DFT results

Within PBEsol+DMFT, La2Ni4ZnGa3 (P-4m2, no. 115) is found to have a largest local d moment surviving at long times in the paramagnet of 0.097 μ_B, a largest instantaneous d-shell magnetic moment of 0.999 μ_B and a quasiparticle mass enhancement 1/Z of 1.182.
Co5Pd2 (C2/m) was studied in PBEsol+DMFT, where its largest local d moment surviving at long times in the paramagnet equals 1.297 μ_B, its largest instantaneous d-shell magnetic moment equals 1.776 μ_B and its quasiparticle mass enhancement 1/Z equals 3.593.
Within PBEsol+DMFT, Cr3Au5 (Cmmm, no. 65) (+3% biaxial strain in the (001) plane, other dimensions held) (remark: not the ground state) is found to have a largest local d moment surviving at long times in the paramagnet of 4.517 μ_B and a largest instantaneous d-shell magnetic moment of 4.575 μ_B.
BaCaRh4In2 (P2/m, no. 10) (+1.2% biaxial strain in the (001) plane) was studied in PBEsol+DMFT, where its largest local d moment surviving at long times in the paramagnet equals 0.117 μ_B, its largest instantaneous d-shell magnetic moment equals 1.135 μ_B and its quasiparticle mass enhancement 1/Z equals 1.209.
Within PBEsol+DMFT, MoCo3 (R-3m, no. 166) is found to have a largest local d moment surviving at long times in the paramagnet of 0.268 μ_B, a largest instantaneous d-shell magnetic moment of 1.772 μ_B and a quasiparticle mass enhancement 1/Z of 1.540.
Within PBEsol+DMFT, Fe2Rh3Ge (P-3m1) is found to have a largest local d moment surviving at long times in the paramagnet of 2.882 μ_B and a largest instantaneous d-shell magnetic moment of 3.028 μ_B.
Within PBEsol+DMFT, Co5Al (P-62m, no. 189) is found to have a largest local d moment surviving at long times in the paramagnet of 0.611 μ_B, a largest instantaneous d-shell magnetic moment of 1.534 μ_B and a quasiparticle mass enhancement 1/Z of 1.946.
Within PBEsol+DMFT, Fe3Pt2PdNi2 (Pmmm, no. 47) is found to have a largest local d moment surviving at long times in the paramagnet of 2.603 μ_B and a largest instantaneous d-shell magnetic moment of 2.816 μ_B.
La3NiAl3Ge2 (P-62m) was studied in PBEsol+DMFT, where its largest local d moment surviving at long times in the paramagnet equals 0.104 μ_B, its largest instantaneous d-shell magnetic moment equals 1.023 μ_B and its quasiparticle mass enhancement 1/Z equals 1.091.
Co4IrNiAl2 (Cmmm, no. 65) was studied in PBEsol+DMFT, where its largest local d moment surviving at long times in the paramagnet equals 0.433 μ_B, its largest instantaneous d-shell magnetic moment equals 1.480 μ_B and its quasiparticle mass enhancement 1/Z equals 1.709.
Fe3SiTe2 (P6_3/mmc, no. 194) was studied in PBEsol+DMFT, where its largest local d moment surviving at long times in the paramagnet equals 1.671 μ_B, its largest instantaneous d-shell magnetic moment equals 2.274 μ_B and its quasiparticle mass enhancement 1/Z equals 3.046.
Within PBEsol+DMFT, PtCu5Ti4 (P3m1, no. 156) is found to have a largest local d moment surviving at long times in the paramagnet of 0.213 μ_B, a largest instantaneous d-shell magnetic moment of 1.693 μ_B and a quasiparticle mass enhancement 1/Z of 1.166.